tetragonal copper dialuminide (101) on a trigonal SrZn₂P₂(101̄1) substrate was studied in r2SCAN+rVV10, where its shortest interatomic distance across the interface equals 2.38 angstrom and its interface dipole (ID) equals 1.48 eV. germanium(111) covered by YZn₁₂ was studied in r2SCAN with HSE06 band edges (remark: this method failed its lab check), where its Schottky barrier to the conduction band equals 0.41 eV and its Schottky barrier to the valence band equals 0.24 eV. Within r2SCAN+rVV10, hexagonal NbAu₂(101̄0) on a cubic LaRh₂(111) substrate is found to have an ideal work of separation (W_sep) of 3.71 J/m^2, a shortest interatomic distance across the interface of 2.75 angstrom and a ΔΦ (NbAu₂ relative to LaRh₂) of 3.36 eV. Within r2SCAN+rVV10, Pnma Sb2Se3(100) on Fd-3m Si(100) is found to have a shortest interatomic distance across the interface of 2.39 angstrom and an interface dipole (ID) of -0.06 eV. orthorhombic LaRh(010) on a rhombohedral La₄Ti₃O₁₂(0001) substrate was studied in r2SCAN+rVV10, where its shortest interatomic distance across the interface equals 2.44 angstrom and its interface dipole (ID) equals 0.73 eV. germanium/Al₀.₅₆₂₅Ga₀.₄₃₇₅As₀.₆₈₇₅P₀.₁₂₅Sb₀.₁₈₇₅ (substrate: Ge(110)) was studied in HSE06 + spin-orbit coupling, where its E_v(Ge) - E_v(Al₀.₅₆₂₅Ga₀.₄₃₇₅As₀.₆₈₇₅P₀.₁₂₅Sb₀.₁₈₇₅) equals 0.649 eV, its calculated band gap E_g of Ge equals 0.716 eV and its calculated band gap E_g of Al₀.₅₆₂₅Ga₀.₄₃₇₅As₀.₆₈₇₅P₀.₁₂₅Sb₀.₁₈₇₅ equals 1.487 eV. the interface between cobalt aluminide (110) and boron nitride (0001) (layered boron nitride structure) was studied in r2SCAN+rVV10, where its film–substrate separation equals 3.74 angstrom. Cu(111) on N-ended TaN(10−12) (tungsten carbide structure) was studied in r2SCAN+rVV10, where its separation work equals 2.02 J/m^2, its min(W_sep, 2γ_metal) equals 2.02 J/m^2, its angle of contact equals 85 ° and its film–substrate separation equals 1.56 angstrom. cubic ScPt₃(100)/monoclinic SrGa₄O₇(110) was studied in r2SCAN+rVV10 with HSE06 band edges (remark: this method failed a lab check: a barrier's change between two metals on one substrate), where its Schottky barrier to the conduction band equals 0.89 eV and its Schottky barrier to the valence band equals 3.49 eV. CdZnTe₂(110) covered by chromium was studied in r2SCAN with HSE06 band edges (remark: this method failed a lab check: a barrier's change between two contacts on one III–V crystal; this method failed a lab check: a barrier's change between two nitrides or other such compounds on Si or Ge), where its Schottky barrier to the conduction band equals 0.47 eV and its Schottky barrier to the valence band equals 1.01 eV. gallium arsenide/GaAsP (12.5% P) (substrate: GaAs₀.₂₅P₀.₇₅(001)) was studied in HSE06 + spin-orbit coupling, where its E_c(GaAs₀.₈₇₅P₀.₁₂₅) - E_c(GaAs) equals 0.061 eV, its E_v(GaAs) - E_v(GaAs₀.₈₇₅P₀.₁₂₅) equals 0.077 eV, its calculated band gap E_g of GaAs equals 1.444 eV and its calculated band gap E_g of GaAs₀.₈₇₅P₀.₁₂₅ equals 1.582 eV. the tetragonal copper aluminum diselenide (110)/tetragonal AlInP₂(100) [zincblende (110)] interface was studied in r2SCAN+rVV10 with HSE06 band edges (remark: not checked against measurements), where its E_v(CuAlSe₂) - E_v(AlInP₂) equals -0.11 eV and its E_c(CuAlSe₂) - E_c(AlInP₂) equals 0.01 eV. Within r2SCAN+rVV10 with dielectric-dependent hybrid r2SCAN band edges, the cubic aluminum arsenide (100)/tetragonal Ga₂AsP(001) [zincblende (100)] interface, lattice match 4 (remark: not checked against measurements) is found to have an E_v(AlAs) - E_v(Ga₂AsP) of -0.44 eV and an E_c(AlAs) - E_c(Ga₂AsP) of -0.04 eV. B-for-Si substitution at the abrupt interface of SiO₂ with (001)-oriented Si (1.69 x 10^14 cm^-2) was studied in DFT-HSE06 (remark: an idealized interface; this method failed its lab check), where its impurity energy at the interface relative to the Si interior equals -0.25 eV. Within r2SCAN+rVV10, Fm-3m YB12(100) on I41/a CaZnF4(001) (remark: this method failed a lab check: work of separation) is found to have an ideal work of separation (W_sep) of 1.09 J/m^2. β-Ga₂O₃(001) covered by Zr₅Te₄ was studied in DFT-r2SCAN, where its interface energy equals -2.48 J/m^2. Within r2SCAN+rVV10 with HSE06 band edges, a Mo₀.₇₅W₀.₂₅Se₂/hafnium diselenide van der Waals heterostructure (remark: this method failed a lab check: barrier for holes) is found to have an E_v(HfSe₂) - E_v(Mo₀.₇₅W₀.₂₅Se₂) of -0.318 eV. the interface between scandium trialuminide (111) and alumina(0001) (corundum structure) was studied in r2SCAN+rVV10 (remark: this method failed a lab check: a work of adhesion's change between two substrates), where its separation work equals 1.14 J/m^2, its min(W_sep, 2γ_metal) equals 1.14 J/m^2 and its angle of contact equals 104 °. tetragonal CoPt(101)/rhombohedral chromium triiodide (0001) was studied in r2SCAN+rVV10 with HSE06 band edges (remark: this method failed a lab check: a barrier's change between two metals on one substrate), where its Schottky barrier to the conduction band equals 0.51 eV and its Schottky barrier to the valence band equals 0.97 eV. the interface between crystalline copper and amorphous hafnium oxide, with 4.5 O/nm² at the interface was studied in DFT-r2SCAN (remark: a learned potential made the glass; this method failed its lab check), where its gate electrode EWF equals 5.719 eV. Within r2SCAN+rVV10, rhombohedral Pd₂₀Te₇(011̄2) on a cubic germanium(100) substrate is found to have a shortest interatomic distance across the interface of 2.42 angstrom and an interface dipole (ID) of 0.17 eV. cubic ScPd₃(110) on a monoclinic copper germanium selenide (010) substrate was studied in r2SCAN+rVV10 (remark: this method failed a lab check: work of separation), where its ideal work of separation (W_sep) equals 2.51 J/m^2. TiOs on Ge(110) was studied in DFT-r2SCAN, where its interface energy equals 1.08 J/m^2. Within r2SCAN+rVV10 with HSE06 band edges, monolayer α-In2Se3 (tetrahedral In down) on Sb(0001) (remark: this method failed a lab check: a barrier's change between two contacts, against spectra) is found to have a Schottky barrier to the conduction band of 0.205 eV and a Schottky barrier to the valence band of 1.332 eV. Within r2SCAN+rVV10, hexagonal tungsten carbide (101̄0) on a rhombohedral PtCoO₂(0001) substrate is found to have an ideal work of separation (W_sep) of 6.38 J/m^2, a shortest interatomic distance across the interface of 1.98 angstrom and a ΔΦ (WC relative to PtCoO₂) of 0.21 eV. Within r2SCAN+rVV10, cubic erbium antimonide (100) on a cubic NdPdBi(100) substrate (remark: this method failed a lab check: work of separation) is found to have an ideal work of separation (W_sep) of 1.29 J/m^2. Within DFT-HSE06, N substituting for Si at the CoSi₂(110)/Si(110) interface (1.59 x 10^14 cm^-2) (remark: another sort of site lies lower; the contact is strongly strained; a lone dopant may differ; an idealized interface; the same calculation in r2SCAN failed its lab check) is found to have an impurity energy at the interface relative to the Si interior of -1.03 eV. a hafnium nitride iodide/gallium(II) sulfide van der Waals heterostructure was studied in r2SCAN+rVV10 with HSE06 band edges, where its E_c(HfNI) - E_c(GaS) equals -0.311 eV. Within r2SCAN+rVV10 with HSE06 band edges, P-3m1 Mg3Sb2(0001) on Pnma Sb2Se3(100) is found to have an E_v(Mg₃Sb₂) - E_v(Sb₂Se₃) of 0.84 eV and an E_c(Mg₃Sb₂) - E_c(Sb₂Se₃) of 0.02 eV. Within DFT-r2SCAN, PdIn on β-Ga2O3(001) is found to have an interface energy of 1.35 J/m^2. Within r2SCAN+rVV10, Pm-3m LaSn3(100) on I4/mcm Mo5Si3(100) is found to have an ideal work of separation (W_sep) of 2.92 J/m^2, a shortest interatomic distance across the interface of 2.68 angstrom and a ΔΦ (LaSn₃ relative to Mo₅Si₃) of 0.17 eV. Within dielectric-dependent PBE0, an amorphous Si₀.₆Mg₀.₄O₁.₆/gallium nitride stack (remark: a learned potential made the glass) is found to have a calculated E_g of the dielectric of 8.004 eV.